Calculated properties

| compound | case | theory | remark | oxygen-17 quadrupolar coupling C_Q [MHz] |
|---|---|---|---|---|
| reduced-density amorphous InGaZnO<sub>4</sub> (ρ = 5.24 g cm⁻³) | O atom (bonded to 1 In, 1 Ga and 1 Zn at 1.81 to 2.04 Å), defect-free, quenched sample 7 | r²SCAN with semicore states | such values missed their lab check; a learned potential made the glass | 5.71 |